Computed values

According to HSE06, YInCO (P6₃mc, hexagonal) has a computed band gap of 1.99 eV.